Calculated properties

| formula | symmetry | case | theory | result |
|---|---|---|---|---|
| InAl2P3 | P3m1 | -2.4% biaxial strain in the (0001) plane | DFT-PBEsol | strain normal to the (0001) plane 1.444 % |
| FeCoPd2 | Pmmm, orthorhombic | - | SevenNet-0 (machine-learned potential) | lowest optical phonon at the zone centre (negative if imaginary) 53.01 cm⁻¹ |